{"formula": "AuNi₈La₃", "sg": "R3m", "xc": "DFT (r2SCAN)", "atomic volume [Å3/atom]": 15.5}
{"formula": "W₂VAlO₈", "sg": "P2/c", "xc": "r2SCAN+U", "mh* at 21° from [101] [m_0]": 2.6, "hole band mass in a direction inclined at 21° to [100] [m_0]": 11}
{"formula": "Zn7Ga4Al", "sg": "P-3m1", "xc": "DFT (r2SCAN)", "Re(ε) at 633 nm": -40, "imaginary part of the relative permittivity at 633 nm": 23}
{"formula": "PdRb₂I₃F", "sg": "Amm2", "xc": "r2SCAN+rVV10", "Rb 4p orbital occupancy per atom": 6.0, "occupied Rb 4p band center relative to the valence band maximum [eV]": -10.29, "Pd 4d orbital occupancy per atom": 9.0, "occupied Pd 4d band center relative to the valence band maximum [eV]": -1.82, "I 5p orbital occupancy per atom": 5.4, "occupied I 5p band center relative to the valence band maximum [eV]": -1.82}
{"formula": "Sr2Pt4Ge3P", "sg": "P-4m2", "xc": "DFT (r2SCAN)", "Pt–Ge nearest-neighbor distance [Å]": 2.49, "Pt–P nearest-neighbor distance [Å]": 2.49, "Sr–Ge nearest-neighbor distance [Å]": 3.25}
{"formula": "VCe₂Tl₃Se₆", "sg": "C2/m", "xc": "r2SCAN+rVV10", "V 3d orbital occupancy per atom": 3.6, "V 3d-band center vs. EF (occupied states) [eV]": -1.29, "Se 4p orbital occupancy per atom": 4.6, "Se 4p-band center vs. EF (occupied states) [eV]": -2.57}
{"formula": "CaAu4Ga2", "sg": "I4/mmm", "xc": "DFT (r2SCAN)", "abs(CQ) for Ga [MHz]": 3.14, "position of the highest-frequency peak in the gallium NQR spectrum [MHz]": 1.57}
{"formula": "PdCuSbSe₃", "sg": "P2₁2₁2₁", "xc": "DFT (r2SCAN)", "average QTAIM charge of Cu [e]": 0.44, "average QTAIM charge of Pd [e]": 0.15, "average QTAIM charge of Sb [e]": 0.92, "average QTAIM charge of Se [e]": -0.50}
{"formula": "Zr3CoNiAuAl3", "sg": "P-6", "xc": "DFT (r2SCAN)", "PDOS(EF) of zirconium 4d orbitals per eV per atom of Zr": 0.46, "PDOS(EF) of cobalt 3d orbitals per eV per atom of Co": 0.48, "PDOS(EF) of nickel 3d orbitals per eV per atom of Ni": 0.22, "PDOS(EF) of gold 5d orbitals per eV per atom of Au": 0.073, "PDOS(EF) of aluminum 3p orbitals per eV per atom of Al": 0.14}
{"formula": "PaCaLiS₄", "sg": "Imma", "xc": "r2SCAN+rVV10", "atomic volume [Å3/atom]": 25.2}
{"formula": "C₁₄H₁₄N₄O₆", "sg": "P1̄", "xc": "r2SCAN+rVV10", "compression modulus [GPa]": 14}
{"formula": "Ag₂SbAsS₄", "sg": "Imma", "xc": "DFT (r2SCAN)", "shear modulus μ [GPa]": 24.1, "E [GPa]": 65.4, "transverse contraction ratio": 0.36, "ρ [g/cc]": 5.58, "B [GPa]": 75.4, "Ranganathan–Ostoja-Starzewski anisotropy index": 0.05}